Calculated properties

HfPtS4 (space group P2/m), +2% uniaxial strain along [100]; PBE+D3(BJ); total energy per atom referenced to zero strain 0.733 meV per atom; σ (uniaxial, tension positive) 0.683 GPa